| formula | space group | case | method | remark | result |
|---|---|---|---|---|---|
| diamond cubic Si | Fd-3m | Ge on Si's site next to In on Si's site, net spin 1 μB at charge 0 and 0 μB at charge -1 | HISS | such values missed their lab check | energy of the effective phonon mode at charge 0, 1D configuration coordinate for the 0/-1 transition 23 meV; energy released on relaxing charge state -1 from the equilibrium geometry of charge state 0 to its own 0.19 eV; mean number of phonons emitted (Huang–Rhys factor) on relaxing in charge state -1 from the charge 0 geometry 6.7; energy of the effective phonon mode at charge -1, 1D configuration coordinate for the 0/-1 transition 29 meV; spectral width of the emission at T = 0 K (e⁻ capture, initial q = 0) 0.17 eV |
| HfO2 | Pca21 | interstitial O, net spin 1 μB at charge +1 and 0 μB at charge 0 | r2SCAN | one charge is never the lowest (negative U); such values missed their lab check | energy of the effective phonon mode at charge +1, 1D configuration coordinate for the +1/0 transition 24 meV; energy released on relaxing charge state 0 from the equilibrium geometry of charge state +1 to its own 1.06 eV; mean number of phonons emitted (Huang–Rhys factor) on relaxing in charge state 0 from the charge +1 geometry 30; energy of the effective phonon mode at charge 0, 1D configuration coordinate for the +1/0 transition 29 meV; spectral width of the emission at T = 0 K (e⁻ capture, initial q = +1) 0.52 eV |
| α-quartz silicon(IV) oxide | P3221, no. 154 | Al-on-Si substitution complexed with a Sn-on-Si substitution (AlSi–SnSi), total magnetization (μB): 2 for q = +1, 1 for q = 0, metastable minimum for q = 0 | HISS | such values missed their lab check | energy of the effective phonon mode at charge +1, 1D configuration coordinate for the +1/0 transition 28 meV; energy released on relaxing charge state 0 from the equilibrium geometry of charge state +1 to its own 1.75 eV; mean number of phonons emitted (Huang–Rhys factor) on relaxing in charge state 0 from the charge +1 geometry 44; energy of the effective phonon mode at charge 0, 1D configuration coordinate for the +1/0 transition 35 meV; spectral width of the emission at T = 0 K (e⁻ capture, initial q = +1) 0.69 eV |
| anatase (titanium(IV) oxide) | - | Sc-on-Ti substitution (ScTi), total spin moment of 1 μB in the 0 charge state and 0 μB in the -1 charge state | r2SCAN | the same atoms are lower as another defect; such values missed their lab check | energy of the effective phonon mode at charge 0, 1D configuration coordinate for the 0/-1 transition 34 meV; energy released on relaxing charge state -1 from the equilibrium geometry of charge state 0 to its own 1.16 eV; mean number of phonons emitted (Huang–Rhys factor) on relaxing in charge state -1 from the charge 0 geometry 24; energy of the effective phonon mode at charge -1, 1D configuration coordinate for the 0/-1 transition 43 meV; spectral width of the emission at T = 0 K (e⁻ capture, initial q = 0) 0.60 eV |